CH₃NH* → CH₃N* + H* on the Al-terminated θ-CuAl₂(001) surface | rev-vdW-DF2 | breaking N-H bond distance at the TS 1.56 Å | ν‡ (magnitude of the imaginary frequency, fixed slab) 1235 1/cm | net charge on the adsorbate at the saddle point (Bader partitioning) -1.69 e | zero-point energy contribution to the forward activation barrier -0.22 eV
reaction Mo((CH3)3CN)2(N(CH3)2)(NH)* → Mo((CH3)3CN)2(N(CH3)2)N* + H* on Mo/N-terminated β-Mo2N(001) | rev-vdW-DF2 | breaking N-H bond distance at the TS 1.46 Å | ν‡ (magnitude of the imaginary frequency, fixed slab) 1408 1/cm | net charge on the adsorbate at the saddle point (Bader partitioning) -1.75 e | zero-point energy contribution to the forward activation barrier -0.17 eV
Ta(NH₃)F₃(ads) → Ta(NH₂)F₃(ads) + H(ads) on ε-TaN(101̄1) (N termination) | rev-vdW-DF2 | breaking N-H bond distance at the TS 1.41 Å | ν‡ (magnitude of the imaginary frequency, fixed slab) 1358 1/cm | net charge on the adsorbate at the saddle point (Bader partitioning) -0.15 e | zero-point energy contribution to the forward activation barrier -0.22 eV
dissociation of adsorbed CH₃NH into CH₃N* and H* on Si-terminated TaSi₂(101̄2) | rev-vdW-DF2 | breaking N-H bond distance at the TS 1.55 Å | ν‡ (magnitude of the imaginary frequency, fixed slab) 1346 1/cm | net charge on the adsorbate at the saddle point (Bader partitioning) -1.21 e | zero-point energy contribution to the forward activation barrier -0.24 eV
formation of NH₂* and HCl* from NH₃* and Cl* on the Si-terminated (011) facet of PtSi (unit cell with b < a < c) | rev-vdW-DF2 | breaking N-H bond distance at the TS 2.54 Å | forming H-Cl bond distance at the TS 1.30 Å | ν‡ (magnitude of the imaginary frequency, fixed slab) 263 1/cm | net charge on the adsorbate at the saddle point (Bader partitioning) -0.76 e | zero-point energy contribution to the forward activation barrier -0.20 eV
elementary step *NH₂ → *NH + *H on tetragonal-phase MoSi₂(110) with mixed Mo/Si termination | rev-vdW-DF2 (remark: a much lower path may exist) | breaking N-H bond distance at the TS 1.32 Å | ν‡ (magnitude of the imaginary frequency, fixed slab) 1067 1/cm | net charge on the adsorbate at the saddle point (Bader partitioning) -1.11 e | zero-point energy contribution to the forward activation barrier -0.19 eV
CHNH₂* dissociation to CHNH* + H* at the (110) surface of molybdenum | rev-vdW-DF2 | breaking N-H bond distance at the TS 1.41 Å | ν‡ (magnitude of the imaginary frequency, fixed slab) 1253 1/cm | net charge on the adsorbate at the saddle point (Bader partitioning) -0.91 e | zero-point energy contribution to the forward activation barrier -0.17 eV
the reaction CNH* → CN* + H* on Ni/Si-terminated NiSi(111) | rev-vdW-DF2 | breaking N-H bond distance at the TS 1.47 Å | ν‡ (magnitude of the imaginary frequency, fixed slab) 1149 1/cm | net charge on the adsorbate at the saddle point (Bader partitioning) -1.65 e | zero-point energy contribution to the forward activation barrier -0.17 eV
the reaction hfac* + N2H4* → Hhfac* + NH2NH* on Ir(111), Hhfac: hexafluoroacetylacetone (enol), hfac: hexafluoroacetylacetonate | rev-vdW-DF2 | breaking N-H bond distance at the TS 1.50 Å | forming O-H bond distance at the TS 1.13 Å | ν‡ (magnitude of the imaginary frequency, fixed slab) 635 1/cm | net charge on the adsorbate at the saddle point (Bader partitioning) -0.88 e | zero-point energy contribution to the forward activation barrier -0.10 eV
decomposition of chemisorbed or physisorbed CNH to surface-bound CN and H on Al/Sc-terminated Al₃Sc(111) | rev-vdW-DF2 | breaking N-H bond distance at the TS 1.27 Å | ν‡ (magnitude of the imaginary frequency, fixed slab) 927 1/cm | net charge on the adsorbate at the saddle point (Bader partitioning) -1.23 e | zero-point energy contribution to the forward activation barrier -0.18 eV
reaction HMe-amd* → Me-amd* + H* on Sc/Si-terminated ScSi(010) (axes c < a < b), HMe-amd: N,N'-dimethylacetamidine, Me-amd: N,N'-dimethylacetamidinate | rev-vdW-DF2 (remark: the program warned about an electronic state) | breaking N-H bond distance at the TS 1.38 Å | ν‡ (magnitude of the imaginary frequency, fixed slab) 1189 1/cm | net charge on the adsorbate at the saddle point (Bader partitioning) -0.66 e | zero-point energy contribution to the forward activation barrier -0.15 eV
hydrogen-transfer step N₂H₄* + Me-amd* → NH₂NH* + HMe-amd* over Ru(101̄1), HMe-amd: N,N'-dimethylacetamidine, Me-amd: N,N'-dimethylacetamidinate | rev-vdW-DF2 | breaking N-H bond distance at the TS 1.31 Å | forming N-H bond distance at the TS 1.30 Å | ν‡ (magnitude of the imaginary frequency, fixed slab) 1170 1/cm | net charge on the adsorbate at the saddle point (Bader partitioning) -0.60 e | zero-point energy contribution to the forward activation barrier -0.14 eV